Calculations on an Os dopant on a Ge site (Os(Ge)) in rutile GeO2 (P42/mnm) (charge +1, spin 3/2, about D2h symmetry) with r2SCAN on HSE06 geometries (remark: the ground state is unsure) yield a total spin population on the Ge atoms of 0.06 electrons, a total spin population on the O atoms of 0.98 electrons and a total spin population on the Os atoms of 1.96 electrons. Calculations on substitutional W (W(Ge)) in diamond-cubic Ge (Fd-3m) (experimental lattice constant, charge state 0, spin S = 1, near-Td point symmetry) with r2SCAN on HSE06 geometries yield a total spin population on the Ge atoms of 0.34 electrons and a total spin population on the W atoms of 1.66 electrons. Calculations on a Ge dopant on a Zr site adjacent to a Ge dopant on a Zr site (Ge(Zr)–Ge(Zr)) in m-ZrO2 (charge state +1, total spin 1/2, approximate point group Ci (-1)) with DD-PBE0 on HSE06 geometries yield a total spin population on the Ge atoms of -0.02 electrons, a total spin population on the O atoms of 1.02 electrons and a total spin population on the Zr atoms of -0.01 electrons. Calculations on a Ge dopant on a La site adjacent to an Y dopant on a La site (Ge(La)–Y(La)) in hexagonal La2O3 (P-3m1) (0 charge state, S = 1/2, symmetry close to Cs) with PBEsol on HSE06 geometries (remark: this charge is never the stable one) yield a total spin population on the Ge atoms of 0.39 electrons, a total spin population on the La atoms of 0.08 electrons, a total spin population on the O atoms of 0.52 electrons and a total spin population on the Y atoms of 0.01 electrons.